DFT results

* ordered Mg$_{1.5}$Cd$_{1.5}$Sb$_{2}$ [No. 111]: DFT-PBEsol a 6.677 Å, c lattice constant 6.532 Å, ρ 5.116 g/cc, mean nearest-neighbour distance 2.860 Å, shortest bond length from Sb to its first coordination sphere 2.845 Å, maximum first-shell Sb–neighbour separation r$_{max}$ 2.897 Å
* Al2PAs [R3m]: DFT-r2SCAN (remark: doubtful: it includes the strain energy of another functional's geometry) E$_{form}$ -0.68 eV/atom
* α-cristobalite germanium oxide [No. 92]: DFT-PBE (remark: doubtful) mean nearest-neighbour distance 1.766 Å, c lattice constant 7.305 Å, average of the 4 shortest interatomic distances from the Ge site 1.769 Å; vs experiment: a = 4.99, c = 7.06 Å (α-cristobalite type)
* Cs$_{4}$MnAs$_{2}$Cl$_{12}$ [No. 166]: PET-OMat-S+D3(BJ) (machine-learned potential) wavenumber of the lowest-lying optical phonon at the Brillouin zone centre (negative if imaginary) 36.46 cm^-1
* Y$_{3}$TiO$_{6}$ [No. 189], +2.25% biaxial strain in the (0001) plane: DFT (LDA) electronic density of states near the Fermi level (within about 0.2 eV) 0.442 states/eV per atom, near-E$_{F}$ spin polarization 62.61 %, largest atomic spin magnetic moment 0.624 μB
* TiSiO$_{4}$ (titanium orthosilicate) [No. 65], +1.6% biaxial strain in the (010) plane: DFT-PBE calculated E$_{g}$^dir 1.070 eV
* L12 NbCo$_{3}$, -3% biaxial strain in the (001) plane, other dimensions held: DFT-PBE mean nearest-neighbour distance 2.490 Å, shortest bond length from Co to its first coordination sphere 2.490 Å, maximum first-shell Co–neighbour separation r$_{max}$ 2.528 Å
* VFeO3 [R3]: DFT-PBE atomic volume 10.2 Å3/atom
* Ba$_{2}$ZrPbO$_{6}$ [No. 87], +1.6% biaxial strain in the (001) plane: DFT-r2SCAN atomic volume 15.6 Å3/atom
* Ag6BiSbO8 [P2], on the lattice of Na6BiSbO8: DFT-PBEsol mean nearest-neighbour distance 2.149 Å, average distance from the Ag site to its first coordination shell 2.394 Å
* ordered HgS$_{0.5}$Te$_{0.5}$ [No. 160]: DFT-PBEsol bulk modulus B$_{0}$ 48 GPa
* CuCo$_{2}$O$_{4}$ (copper cobaltite) [No. 160], +1% uniaxial strain along [0001]: DFT-PBEsol electronic density of states near the Fermi level (within about 0.4 eV) 0.649 states/eV per atom, near-E$_{F}$ spin polarization -5.73 %, largest atomic spin magnetic moment 2.284 μB, E$_{strained}$ − E$_{unstrained}$ 0.498 meV atom⁻¹, uniaxial normal stress (compression negative) 2.090 GPa
* ordered TiSi$_{0.5}$Ge$_{0.5}$ [No. 47]: DFT-PBE (remark: without LO-TO splitting) maximum zone-center phonon frequency (no LO-TO splitting) 354 cm^-1
* Na2TaNbP4 [C2/m]: DFT-PBE average of the 3 shortest interatomic distances from the P site 2.539 Å
* ZrSe$_{2}$ (zirconium(IV) selenide), sheet, +2.4% uniaxial strain along a shortest lattice vector, other dimensions held: DFT-PBEsol mean nearest-neighbour distance 2.672 Å, z$_{max}$ − z$_{min}$ of the atomic positions 3.116 Å, shortest bond length from Zr to its first coordination sphere 2.672 Å, maximum first-shell Zr–neighbour separation r$_{max}$ 2.689 Å
* AgI (silver(I) iodide) [No. 225], -0.8% biaxial strain in the (001) plane: GFN1-xTB (tight binding) calculated bandgap energy 1.62 eV; vs experiment: unstrained AgI (phase not stated): band gap 2.8 eV (298 K)